Computed values

RbNa<sub>2</sub>VO<sub>4</sub> (I-42m, #121)
functional: r2SCAN
ΔH<sub>f</sub>: -2.35 eV atom⁻¹

CsRbTe (P-62m, #189)
functional: r2SCAN+rVV10
ΔH<sub>f</sub>: -1.24 eV atom⁻¹

Sc<sub>2</sub>Zr<sub>3</sub>Si<sub>4</sub> (P2<sub>1</sub>/c, #14)
functional: PBE
ΔH<sub>f</sub>: -0.83 eV atom⁻¹

BaGeF<sub>6</sub> (R-3m, #166)
functional: r2SCAN
ΔH<sub>f</sub>: -3.37 eV atom⁻¹

Mn2Fe3F15 (C2)
functional: r2SCAN+U
ΔH<sub>f</sub>: -2.69 eV atom⁻¹

CsMnWCl7 (P42/mmc)
functional: r2SCAN+rVV10
ΔH<sub>f</sub>: -1.54 eV atom⁻¹

Nb<sub>2</sub>VRe (Fm-3m, #225)
functional: r2SCAN
ΔH<sub>f</sub>: -0.22 eV atom⁻¹

CsCu4Se4 (P21/m)
functional: r2SCAN+rVV10
ΔH<sub>f</sub>: -0.42 eV atom⁻¹